First-principles data

crystal	space group	method	mean E$_{vac}$ for a set of vacancies [eV]
Ti$_{2}$GaSi$_{3}$	Amm2	r²SCAN	1.62
YCu$_{6}$Al$_{6}$	Immm	r²SCAN	1.43
FeCo4Al	P3m1	r²SCAN	1.46
CaNdIn	P63/mmc	r²SCAN	1.75
Fe$_{5}$Sn	P$\bar{3}$m1	r²SCAN	0.68
Co$_{2}$Be	I4/mmm	r²SCAN	1.72
Hf2ZrFe9	R-3m	r²SCAN	2.59
ZrPdSi	Pnma	r²SCAN	2.50
SrPtCd$_{2}$	Cmcm	r2SCAN+rVV10	1.28
La2Pt3ZnSi4	P-4m2	r²SCAN	1.49
Ni3Cu2Al	P-3m1	r²SCAN	1.60
CaPd$_{3}$Sb$_{2}$	C2/m	r²SCAN	1.01
Heusler ScCu$_{2}$Al	-	r²SCAN	0.80
YThMn$_{4}$Ge$_{4}$	P4/mmm	r²SCAN	1.27
Ba$_{11}$Sb$_{10}$	Immm	r2SCAN+rVV10	0.86
Mn$_{5}$Ir	Cmmm	r²SCAN	1.71